Simulation summary

We ran r²SCAN on an O vacancy holding one H in amorphous InGaZnO4 (cooled at 3 K/ps) (charge -1, with H bonded to In at 1.79 Å, Ga at 1.95 Å, and 2.27 Å from the nearest O) (remark: a learned potential made the glass; this method's wavenumbers just missed their lab check) and found that its largest harmonic wavenumber of the hydrogen vibrations is 1677 cm^-1 and its QB(H) is -0.47 e. When a free-standing (112) film of 8 cation layers cut from tetragonal (P42/nmc) HfO2 (indexed on a 3.6 × 3.6 × 5.2 Å cell, with 1 NH3 taken up on each face per 36 Å² cell) is calculated with one-shot HSE06 on r2SCAN+rVV10 orbitals and geometries (remark: this method missed its lab check; it may have no barrier to the lower form; sensitive to the arrangement of H; only metastable; the k-mesh can miss a band edge), the IP (bulk VBM, average of both sides) is 8.14 eV. When the reaction [C4H7O]* + MoCl5 → Cl* + [C4H7O]MoCl4* at a full inhibitor layer of butanal (bound by butanal → C4H7O* + ½ H2; 5.9 per nm²), less one molecule per cell, on Mo(110) (clean surface) (1.54 nm² periodic slab model) is calculated with r2SCAN+rVV10 (remark: not checked against measurements; from a constrained structure, not a true saddle; the top may be a constrained point on the way into the layer), the ETS relative to the separated reactants is -1.39 eV. When H2 adsorbed on model SiOCH surface (methylated a-SiO2, 2.8 Si-CH3 and 1.4 OH per nm²) bearing O-MoOCl3* formed from O-H* and MoOCl4 with release of HCl (1.45 nm² supercell, gas pressure 10 Pa) is calculated with transition-state theory on HSE06-D3(BJ)//r2SCAN+rVV10 (remark: not checked against measurements; one patch of a glass that a learned potential made; the reference surface relaxed to a lower form; the slab may have a lower form), the log10 of the equilibrium fractional coverage by the intact molecule at 250 °C, ignoring reactions is -7.1. We ran transition-state theory on rev-vdW-DF2//r2SCAN+rVV10 on the reaction [C5H6O2]H* + Ru(dmpd)2 → [C5H6O2]Ru(dmpd)* + Hdmpd (Ru(dmpd)2 = bis(2,4-dimethylpentadienyl)ruthenium) at a full inhibitor layer of acetylacetone (enol) (bound by Hacac → C5H7O2* + ½ H2; 2.5 per nm²), less one molecule per cell, on Ru(0001) (clean surface) (1.57 nm² supercell, gas pressure 10 Pa) (remark: not checked against measurements; from a constrained structure, not a true saddle; with estimated vibrations) and found that its lg(r_net / s⁻¹) per site, competing pathways excluded, T = 150 °C is -9.9, its lg(r_net / s⁻¹) per site, competing pathways excluded, T = 250 °C is -8.5 and its lg(r_net / s⁻¹) per site, competing pathways excluded, T = 350 °C is -7.6. We ran transition-state theory on optB88-vdW//r2SCAN+rVV10 on the reaction [C5H7O2]* + MoOF4 → F* + [C5H7O2]MoOF3* at a full inhibitor layer of acetylacetone (enol) (bound by Hacac → C5H7O2* + ½ H2; 3.4 per nm²) on clean (100)-oriented TiN surface (1.78 nm² supercell, gas pressure 10 Pa) (remark: not checked against measurements; each molecule is taken to wait as the bound ion; its electronic state is in doubt; the adsorbed precursor is ionized, so this holds only at about one per cell; the product can fall back, so it assumes a further step that takes 1 s; with estimated vibrations) and found that its lg(r_net / s⁻¹) per site, competing pathways excluded, T = 250 °C is -10.0, its lg(r_net / s⁻¹) per site, competing pathways excluded, T = 400 °C is -8.8 and its lg(r_net / s⁻¹) per site, competing pathways excluded, T = 550 °C is -9.6. We ran r2SCAN+rVV10 on the reaction Si-H* + SiMe3Cl → Si-SiMe3* + HCl (ligand exchange on a hydrogen-ended surface) on H-passivated Si(100)-(2×1), each dimer atom bonded to one H (1.18 nm² simulation cell) (remark: not checked against measurements) and found that its forward reaction barrier from the adsorbed state is 1.85 eV, its ETS relative to separated reactants is 1.56 eV, its ΔE‡_rev (adsorbed products) is 0.73 eV and its overall barrier height, largest energy difference between any state and a later, higher one, counting desorption is 1.85 eV. We ran PBEsol on B_{i} diffusion in Ge-I (path: the lowest for long-range travel, charge +1) (remark: a rival form or path lies close; the same calculation in r2SCAN missed its lab check) and found that its lowest principal value of the migration dipole tensor, P_saddle − ⟨P_ground⟩ with the ground state averaged over its orientations (positive when it dilates the lattice) is -1.6 eV, its ΔP2 (ΔP1 ≤ ΔP2 ≤ ΔP3), principal values of the saddle-point elastic dipole minus the orientation-averaged ground-state dipole, positive = expansive is -1.6 eV and its largest eigenvalue of ΔPij = Pij(saddle) − ⟨Pij(ground state)⟩ averaged over orientations (positive for lattice expansion) is 4.7 eV. When AsH3 adsorbed on amorphous Si2N2O surface terminated with 1.7 NH2, 3.4 OH and 3.4 NH groups per nm² (1.18 nm² periodic slab model) is calculated with optB88-vdW//r2SCAN+rVV10 (remark: not checked against measurements; one patch of a glass that a learned potential made; the slab has a lower form), the energy of molecular adsorption, with negative values meaning bound is -0.35 eV. When a C atom (in C5HF6O2; bonded to 3 F and C; one of 2 alike) of reacted hexafluoroacetylacetone (enol) (split into C5HF6O2 (on Zr) and H (on O)) on hydroxylated monoclinic ZrO2 (-111) facet with 4.5 μ-OH groups per nm² (adsorbed at a surface density of 0.75 × 10¹⁴ per cm²) is calculated with HSE06 ΔSCF on r2SCAN+rVV10 geometries (remark: not checked against measurements; other products may be lower), the C 1s binding energy shift relative to gas-phase Hhfac (C bonded to 3 F and C, at 1.32, 1.34, 1.35 and 1.54 Å from its heavy neighbors) is -1.29 eV. We ran r2SCAN+rVV10//rev-vdW-DF2 on SiF2CH3(a) → SiFCH3(a) + F(a) on NiSi(111)-Ni/Si (remark: not checked against measurements) and found that its reaction energy E_rxn, non-interacting separate adsorbates is -0.39 eV. We ran r²SCAN on polar orthorhombic (space group No. 29) ZrO2 with Ce on 12.5% of cation sites, the dopants arranged to fill adjacent cation planes normal to c in turn (stress: 0, cell: Zr28Ce4O64, polarization reversal path: lowest found without constraints, formula units switched: 32) (remark: not checked against measurements; its saddle is one of uniform reversal) and found that its switching barrier Eb is 16.5 meV per formula unit. When BH2OC(CH3)(CHC(CH3)(O))(a) → BHOC(CH3)(CHC(CH3)(O))(a) + H(a) on copper(111) is calculated with r2SCAN+rVV10//rev-vdW-DF2 (remark: not checked against measurements), the reaction energy E_rxn, non-interacting separate adsorbates is 0.24 eV. When gaseous Rh(PF3)3 (name: tris(trifluorophosphine)rhodium) is calculated with ωB97M-V without VV10//ωB97X-D3(BJ) (remark: not checked against measurements), the rotationally averaged electronic polarisability in the static limit is 16.3 Å3. We ran ωB97X-D3(BJ) on the gas-phase silylation TS for ZnCl2 + Si2H6 → Zn(SiH3)Cl + SiH3Cl (singlet pathway) and found that its length of the forming Si–Cl bond is 2.33 Å and its Mayer bond order of the forming Si-Cl bond is 0.65. We ran r²SCAN on glide on (0001) with slip vector 1/3[1-100] in AlN (space group P63mc) (glide-set plane, n-type with a carrier density of 2×10²⁰ cm^-3) (remark: not checked against measurements) and found that its unstable stacking-fault energy, relaxed only along the normal is 2449 mJ/m², its u_max/u_slip on the γ-line, with relaxation only perpendicular to the slip plane is 0.5, its theoretical shear strength from the maximum slope of the γ-surface slip path, with relaxation only perpendicular to the slip plane is 42.74 GPa and its γ-surface energy at the full slip vector, atoms relaxed only perpendicular to the slip plane is 172 mJ/m². When dissociative electron attachment to gas-phase Se(NCO)2 producing Se(NCO)⁻ and NCO is calculated with ωB97M-V//ωB97X-D3(BJ) (remark: not checked against measurements), the Eth (thermochemical, 0 K) is -0.11 eV. We ran r2SCAN+rVV10 on a parallel bilayer of MoSe2 in AbA BcB stacking (sites lettered from the bottom, anions in capitals) and found that its van der Waals gap (distance between facing atomic planes) is 3.256 Å, its out-of-plane potential difference (top minus bottom, in vacuum) is -48.2 mV, its interlayer shear mode (SM) frequency for rigid layers is 16.4 cm^-1 and its rigid-layer breathing mode frequency is 28.5 cm^-1. When a Mg-on-Ga substitution (Mg_{Ga}) in monoclinic Ga2O3 (charge +1, spin 1, on the Ga site with 6 O at a mean 2.00 Å, about C1 symmetry, nucleus: Ga with 4 O at 1.82 to 1.90 Å, 4.3 Å from the atom with the most spin, mean of 2 alike) is calculated with HSE06 (remark: the isotropic part lacks core polarization), the gallium-69 contact hyperfine constant is -21.0 MHz and the ⁶⁹Ga anisotropic hyperfine parameter b (A∥ = a + 2b) is 0.35 MHz. When the O–H complex (O_{i}–H_{i}) in bixbyite In2O3 (charge -1, C3 symmetry, local vibrational mode: the 2nd highest of 5, a bend or wag of H across its bond to O, 2-fold degenerate) is calculated with RPBE at r2SCAN's lattice, the ω_harm is 850 cm^-1. We ran r2SCAN+rVV10 on atomic O adsorbed on 4H-SiC(0001), with one OH on each top Si atom (adsorbate surface density 1.02 × 10¹⁸ m⁻²) (remark: an idealized termination; at best metastable, as a reacted form is lower in r2SCAN+rVV10) and found that its E_def(surface) is 0.75 eV, its interaction term of the adsorption energy, with adsorbate and surface in their deformed geometries is -1.21 eV, its dispersion component of the adsorption energy from the nonlocal correlation functional is -0.10 eV, its ΔZPE_ads is 0.08 eV and its highest harmonic wavenumber of the adsorbate is 983 cm^-1. When a Sb-on-Al substitution (Sb_{Al}) in α-Al2O3 is calculated with HSE06, the shortest Sb–O bond length, q = -2 is 2.08 Å, the antimony displacement from the lattice site in the -2 charge state is 0.76 Å, the shortest Sb–O bond length, q = -4 is 2.08 Å and the antimony displacement from the lattice site in the -4 charge state is 0.97 Å. We ran r²SCAN on LuNi2Al3 (space group P6/mmm) (cell and coordinates from the r²SCAN meta-GGA) and found that its ρ₀λ product along a (constant mean free path approximation) is 17.5 ×10⁻¹⁶ Ω m², its ρ₀λ product along c (constant mean free path approximation) is 13.2 ×10⁻¹⁶ Ω m² and its ratio λ/⟨σ⟩ of mean free path to direction-averaged conductivity (constant λ) is 15.8 ×10⁻¹⁶ Ω m². When the gas-phase ion-pair formation e⁻ + BCl2(OEt) → BCl2⁻ + OEt⁺ (rearranged) + e⁻ is calculated with r2SCAN-D4//ωB97X-D3(BJ) (remark: not checked against measurements), the Eth (thermochemical, 0 K) is 10.78 eV. We ran r2SCAN with HSE06 band edges on Ru on Sc's site in ScAl7N8 (space group Cm) (an ordered alloy, in the growth that favours it most, with chemical potentials relative to the elements of 0 eV for Ru and -3.33 eV for Sc) (remark: the host itself is unstable; the chemical potentials are unsure; an unsure finite-size correction; not checked against measurements) and found that its formation energy (charge +3, Fermi level at VBM) is -1.89 eV, its formation energy (charge -3, Fermi level at VBM) is 16.94 eV and its formation energy (charge -4, Fermi level at VBM) is 23.14 eV. We ran r²SCAN on fcc Ir(111) roughened by a half-monolayer strip of its own atoms between two straight steps (inter-step distance around 14.1 Å, slab cross-section 77 Å²) (remark: not checked against measurements) and found that its fraction of reflected electrons with conserved in-plane wavevector is 0.28 and its fraction of electrons reflected into a different band is 0.42. We ran HSE06 on a Si dangling bond (backed by three Si, a centre of the Pb family) near the interface of SiO2 on Si0.75Ge0.25(110) coherently strained to Si (1.0 Å from interface 1 on the Si0.75Ge0.25 side) (remark: one site in one model; one charge is only metastable; this method failed its lab check on Si and SiC) and found that its Et − Ev (+1/0), Si0.75Ge0.25 is -0.16 eV. When the gas-phase dissociative electron attachment e⁻ + HfCl2(NEtMe) → HfCl(NEtMe)⁻ + Cl is calculated with ωB97M-V//ωB97X-D3(BJ) (remark: not checked against measurements), the Eth (thermochemical, 0 K) is 4.64 eV. When SiH3SiH(a) → SiH3(a) + SiH(a) at the Si-terminated MoSi2(112) surface, tetragonal polymorph is calculated with harmonic transition-state theory on RPBE//rev-vdW-DF2, the log10(k1/s⁻¹), forward step, T = 200 °C is 5.3, the log10(k1/s⁻¹), forward step, T = 300 °C is 6.5 and the log10(k1/s⁻¹), forward step, T = 400 °C is 7.3. We ran PBEsol + Boltzmann transport with a constant relaxation time on Ta5GeB2 (space group I4/mcm) (cell and coordinates from the r²SCAN meta-GGA) (remark: the same calculation in r2SCAN missed its lab check on Hall coefficients for a constant mean free path) and found that its weak-field ordinary Hall coefficient at 295 K with the magnetic field along the a axis is 4.92 ×10⁻¹⁰ m³/C, its low-field ordinary RH (295 K, H ∥ c) is 5.00 ×10⁻¹⁰ m³/C and its ordinary Hall effect (OHE) coefficient averaged over orientations at 295 K (weak field, negative for electrons) is 4.94 ×10⁻¹⁰ m³/C.